crystal & case & functional & remark & monolayer thickness (top atom of the uncoated surface to top atom of the molecules, excluding H) [Å] \\
\hline
pristine (-111) facet of monoclinic-phase ZrO2 & ordered monolayer of the phosphonic acid C11H23O3P (R-PO(OH)2 → RPO3H* + H*, R = undec-10-enyl, H* on a surface anion), 4.51 molecules per nm², 2 per cell & rev-vdW-DF2 & this kind of calculation missed its lab check; a proton has passed between the heads, so the equation gives their average form & 15.5 \\